First-principles data

clean (111) surface of platinum, C atom (bonded to O and 2 C, and to Pt of the surface) of intact adsorbed acetylacetone (enol), adsorbate coverage of 0.94 per nm² | r2SCAN ΔSCF on r2SCAN+rVV10 geometries (remark: not checked against measurements) | core-level C 1s binding-energy shift (relative to C bonded to O and 2 C in gaseous Hacac, 1.25, 1.43 and 1.50 Å from its heavy neighbours, after adding the adsorbate-free surface's work function) -1.77 eV | initial-state part of the C 1s shift (relative to C bonded to O and 2 C in gaseous Hacac, 1.25, 1.43 and 1.50 Å from its heavy neighbours, after adding the adsorbate-free surface's work function) 1.47 eV | final-state (screening) part of the C 1s shift (relative to C bonded to O and 2 C in gaseous Hacac, 1.25, 1.43 and 1.50 Å from its heavy neighbours, after adding the adsorbate-free surface's work function) -3.24 eV
4H-SiC (P63mc), Al-O pair (Al(Si)–O(C)), 4H polytype, charge 0, spin 1/2, on the hexagonal site of C and the quasi-cubic site of Si, about C1 symmetry, nucleus: Si with 4 C at 1.87 to 1.89 Å, 2.9 Å from the atom with the most spin, the 2nd highest in isotropic coupling's size of 3 such | DFT-HSE06 (remark: the isotropic part lacks core polarization) | isotropic hyperfine interaction with the ²⁹Si nucleus -30.1 MHz | axial component b of the ²⁹Si hyperfine tensor (A∥ = a + 2b) -1.88 MHz
bilayer of α-In2Se3-type Ga2Te3 (fourfold side down) on α-In2Se3-type Ga2Te3 (fourfold side up) in AcBbA BaAcB stacking, atomic planes listed from the bottom, A/B/C for anions and a/b/c for cations | rev-vdW-DF2 (remark: not checked against measurements; rough, as the gap is nearly or fully closed; a layer's own planes slip at some shifts, so it may keep its form only by symmetry) | vacuum-aligned VBM (upper-side vacuum) -5.262 eV | E_CBM − E_vac (top side) -5.158 eV
interstitial O near the Al2O3/Al0.25Ga0.75N(0001) interface, 4.8 Å into the Al0.25Ga0.75N from interface 1, the Ga face, (0001), of Al0.25Ga0.75N against Al2O3, bonded to 2 Al + 2 Ga at charge +2, bonded to 3 Al at charge -2 | DFT-HSE06 (remark: one site in one model; includes a wider rearrangement of the stack; the defect moves or rebonds away from this site; this method missed its lab check; includes rebonding) | total mass-weighted displacement, +2/0 36.1 amu^½ Å
β-Si3N4(0001) with 6.0 OH and 6.0 NH per nm², etch step (*N)Si(OH)3 + H2O(g) + H2O(g) → *NH + H2O(g) + Si(OH)4(g) (H2O breaking the last Si-N back bond, with a second H2O as the proton's relay; once the site has reacted with 2 H2O), 1.50 nm² cell | HSE06-D3(BJ)//r2SCAN+rVV10 with a ωB97M-V cluster correction (remark: not checked against measurements; the reference surface relaxed to a lower form; the surface is metastable, as it has a lower form) | pre-reaction coadsorption energy of the two molecules (negative values indicate binding) -1.10 eV | energy of the separated products relative to the separated reactants 0.00 eV | energy of reaction from infinitely separated reactants to surface-bound products prior to desorption -1.47 eV | energy required to desorb both gaseous products 1.47 eV
beta-Ga2O3, N-Li pair (N(O)–Li(i)), charge 0, on the O site with 4 Ga at 1.87 to 2.07 Å, atom: Li with 4 O at 1.77 to 2.13 Å and 2 Ga at 2.30 to 2.34 Å, part of the defect | r2SCAN ΔSCF (remark: such values missed their lab check, which had only other elements) | Li 1s XPS chemical shift vs. Li on the Ga site (q = -2) 1.54 eV | initial-state contribution to the Li 1s core-level shift relative to substitutional Li on the Ga site in charge state -2 2.03 eV | final-state screening term in ΔEB(Li 1s) relative to Li_Ga(q = -2) -0.49 eV
atomic Cl coadsorbed with a pre-existing F adlayer (17.7 atoms nm⁻²) on Si-terminated Mo3Si(110), surface cell area 1.35 nm² | r2SCAN+rVV10//rev-vdW-DF2 (remark: the same calculation in rev-vdW-DF2 missed its lab check on clean surfaces; the surface itself rearranges; the layer rearranges into a higher form than its reference, and a lower one may exist) | surface binding energy of the adsorbate, Eb (negative if bound) -2.33 eV | adsorption energy difference from the bare surface (positive if weaker) 1.02 eV
near-interface Mg_Al in an a-Al2O3/a-InGaZnO4 stack, 0.5 Å deep in the a-Al2O3 layer measured from interface 2, bonded to 4 O | DFT-r2SCAN (remark: one site in one model; shallow levels aren't counted) | thermodynamically stable charge state with EF at the valence band maximum of amorphous InGaZnO4 0.00 e | thermodynamically stable charge state for EF at the a-InGaZnO4 CBM -1 e
Si,Ce-codoped polar orthorhombic Hf0.5Zr0.5O2 (Pca2₁) with 6.25% Si and 6.25% Ce on the cation sites, zero external stress, one Hf14Zr14Si2Ce2O64 SQS supercell, one domain, index 1 for the long axis and 3 for the polar axis, pointing along P relative to fluorite | DFT (LDA) (remark: not checked against measurements) | piezoelectric stress constant e33 -2.14 C m⁻² | piezoelectric stress constant e31 -0.92 C m⁻² | piezoelectric stress constant e32 -1.89 C m⁻² | piezoelectric stress constant e15 -0.06 C m⁻² | piezoelectric stress constant e24 0.94 C m⁻²
ZB InP, vacancy-H pair (Va(P)–H(i)), charge 0, C2v symmetry, local vibrational mode: the 3rd highest of 3, a bend or wag of H across its bonds to In and In | DFT-r2SCAN (remark: the cell may be too small; may depend on the cell's size and k-points) | H→D isotope shift of the defect's harmonic vibrational frequency -168.2 1/cm | harmonic isotopic frequency ratio ω_H/ωD (D substituted for the H atom of the defect) 1.391
initially adsorbate-free Mo(110) slab with Cl added at an areal density of 4.8 nm⁻², recoil ejection of Cl from the surface, PKA: Cl with 3 Cl–Mo bonds to the surface, depth from topmost atom: 0.01 Å, E_PKA = 4.749 eV, direction: outward normal, cell: 0.84 nm², temperature: 0 K, one trajectory | r2SCAN molecular dynamics | force on chlorine directed back towards the surface at 10.28 fs 1.93 eV/Å | force on chlorine directed back towards the surface at 22.4 fs 1.92 eV/Å | force on chlorine directed back towards the surface at 36.72 fs 1.51 eV/Å | force on chlorine directed back towards the surface at 50.86 fs 1.09 eV/Å | force on chlorine directed back towards the surface at 71.02 fs 0.64 eV/Å | force on chlorine directed back towards the surface at 94.45 fs 0.36 eV/Å
dissociation of Si2Cl6* into SiCl2SiCl3* and Cl* on the Si-terminated C54 TiSi2(111) surface precovered with 13.2 F atoms/nm², surface cell area 1.36 nm² | harmonic transition-state theory on RPBE//rev-vdW-DF2 (remark: the surface itself rearranges; the layer rearranges into a lower form than its reference; the layer has a lower arrangement that the search missed; counts from the reactant's rearranged layer; the top may be too high, as its layer is in a higher form than the reactant's; the search may have missed a lower arrangement of the layer; may include a further rebuilding of the surface; the layer is metastable; the barrier may be too low, as DFT didn't follow the whole path; may be too fast, as any rise to the separated fragments isn't counted; the reactant is unbound in this method, so this means little) | log10(kf/s⁻¹) at 200 °C -3.1 | log10(kf/s⁻¹) at 300 °C -0.3 | log10(kf/s⁻¹) at 400 °C 1.7
amorphous In-Ga-Zn oxide (In:Ga:Zn = 1:2:1), Zn atom (bonded to 4 O; to 5 O without the defect; 3.24 Å from the defect) at an O vacancy (charge 0; the missing O was bonded to 1 In and 2 Ga; nearest metals Ga at 1.5 Å, Ga at 1.8 Å, In at 2.9 Å, In at 2.9 Å and Zn at 3.2 Å) | HSE06 on r2SCAN geometries (remark: such values missed their lab check; a learned potential made the glass) | nuclear quadrupole coupling constant C_Q of ⁶⁷Zn 17.3 MHz
SiF3N(CH3)2* dissociation into N(CH3)2* + SiF3* on the silicon-terminated (210) surface of HfSi (b < c < a setting) | rev-vdW-DF2 (remark: this method missed its lab check; DFT didn't follow the whole path) | activation barrier relative to the adsorbed reactant 0.46 eV | transition-state energy referenced to the vapor-phase reactant -0.45 eV
Zn4SeS3 (P-43m), B on Zn's site, an ordered alloy, in the growth that favours it most, with chemical potentials relative to the elements of -0.24 eV for B and -1.25 eV for Zn | r2SCAN with HSE06 band edges (remark: not checked against measurements) | E_f(q = +1, EF = E_VBM) -0.17 eV | E_f(q = 0, EF = E_VBM) 2.77 eV | E_f(q = -1, EF = E_VBM) 5.60 eV | E_f(q = -2, EF = E_VBM) 9.08 eV | defect formation energy at mid-gap 1.35 eV
amorphous InZnO_x (In/Zn = 1/1), In atom (with a share of the trapped electrons; neighbours O at 2.07, 2.10 and 2.19 Å; nearest metal In at 2.92 Å; 1.41 Å from the defect) at an O vacancy (charge 0; the missing O was bonded to 4 In; nearest metals In at 1.4 Å, In at 2.0 Å, In at 2.4 Å, In at 2.5 Å and Zn at 3.3 Å) | DFT-r2SCAN (remark: such values missed their lab check, which had only other elements; a learned potential made the glass) | ¹¹⁵In quadrupolar coupling constant C_Q -209 MHz | asymmetry parameter η of the electric field gradient tensor 0.78
(100) face of bare copper, ordered monolayer of the carboxylic acid C8H8O2 (R-COOH → RCOO* + ½ H2, R = benzyl), 4.51 × 10¹⁴ molecules/cm², 2 per cell | r2SCAN+rVV10 on rev-vdW-DF2 geometries (remark: not checked against measurements) | grafting energy per molecule from the vapour onto the ungrafted surface (favourable when negative) -1.64 eV | work function of the bare surface 4.65 eV
reaction IrCp(CO)2* + H* → Ir(CO)2* + CpH* on Ir(100) | r2SCAN+rVV10//rev-vdW-DF2 (remark: this method puts whole depositions too far uphill; an adsorbate's ring lies on the surface, and has nearly left its metal) | ΔE_rxn (species adsorbed separately) 0.18 eV
α-cristobalite SiO2(101) with 4.9 NH2 per nm², reaction N-H* + MgCp2 → N-Mg(C5H5)* + CpH (first ligand exchange), 1.63 nm² cell | transition-state theory on rev-vdW-DF2//r2SCAN+rVV10 (remark: r2SCAN+rVV10 missed its lab check on barriers; the surface is metastable, as it has a lower form) | log10 of the first-order rate constant in s⁻¹ for barrier crossing from the adsorbed state at 100 °C 3.7 | log10 of the first-order rate constant in s⁻¹ for barrier crossing from the adsorbed state at 200 °C 5.7 | log10 of the first-order rate constant in s⁻¹ for barrier crossing from the adsorbed state at 300 °C 6.9 | log10 of the first-order rate constant in s⁻¹ for barrier crossing from the adsorbed state at 400 °C 7.8
amorphous multicomponent oxide with In, Ga and Zn cations in a mole ratio of 3:2:1, In atom (bonded to 5 O at 2.08 to 2.43 Å), quenched sample no. 4, free of defects | r2SCAN with semicore states (remark: such values missed their lab check, which had only other elements; a learned potential made the glass) | ¹¹⁵In quadrupolar coupling constant C_Q -293 MHz
amorphous InGaO_x (In/Ga = 1/2), H atom (of a hydroxyl; nearest O at 0.998 and 1.75 Å; its O has Ga at 1.97 Å (which has 4 O), Ga at 1.98 Å (5 O), In at 2.42 Å (6 O)) at interstitial H (charge -1; as a hydroxyl; nearest metals Ga at 2.3 Å, Ga at 2.5 Å, Ga at 2.5 Å, Ga at 2.6 Å and In at 3.0 Å) | LAK on r2SCAN geometries (remark: such values missed their lab check, which had only other elements; a learned potential made the glass; metals trap two of the electrons, and in HSE06 such forms are almost never as stable as charge +1; includes a lasting rearrangement of the glass) | C_Q(²H) 0.196 MHz | asymmetry parameter η of the electric field gradient tensor 0.08
abstraction reaction SiCl(CH3)3 + Br → SiCl(CH2)(CH3)2 + HBr in the gas phase | PBE0-D3(BJ)//ωB97X-D3(BJ) | molar reaction enthalpy ΔrH at T = 298 K 55.8 kJ/mol
wurtzite AlN, Ca-H pair (Ca(Al)–H(i)), M_tot = 0 μ_B at q = 0, M_tot = 1 μ_B at q = -1, metastable state at q = -1 | DFT-HSE06 (remark: one charge is never the lowest (negative U)) | (0/−) charge transition level above the VBM 5.54 eV | (0/−) charge transition level below the CBM 0.05 eV
GaN(0001), with NH2 on three in four of the top Ga atoms and NH3 on the rest, band of the Ga-N stretch of NH2 bonded to Ga (mixed with the torsion of NH2 bonded to Ga; 11 modes per cell), 1.0 nm² cell | DFT-PBEsol (remark: not checked against measurements; the slab has an unscreened polarization field) | IR band intensity per simulation cell (electric field along the surface normal) 59 km/mol